We ran RPBE on rescaled rev-vdW-DF2 geometries on P in place of one Sc atom 4.9 Å below the Al/Sc-terminated Al3Sc(111) surface (P relaxes off the site) (remark: the same calculation in rev-vdW-DF2 missed its lab check on pure metals) and found that its P-on-Sc defect formation energy E<sub>f</sub> (chemical potentials: gas-phase PH<sub>3</sub> − 3/2 H<sub>2</sub> for P, elemental solid for Sc) is 2.71 eV.